DFT results

| Crystal | Case | Method | Remark | Result |
|---|---|---|---|---|
| a bilayer of GaSe-type Ga2SeTe (Se-Ga-Ga-Te from the bottom) in AbbA CbbC stacking | sites lettered from the bottom, anions in capitals | HSE06-D3(BJ) on r²SCAN+rVV10 geometries | not checked against measurements; sensitive to the layer spacing, which this method didn't relax | relative energy with respect to AbbA BaaB stacking -6.96 meV per unit cell |
| bilayer of GaSe-type In2SeTe (Se-In-In-Te from the bottom) in AbbA AccA stacking | registry given bottom first, anions in caps | optB86b-vdW | not checked against measurements; sensitive to the choice of valence shells | relative energy with respect to AbbA BaaB stacking 96.36 meV per unit cell; interlayer distance between facing atomic planes 3.926 Å |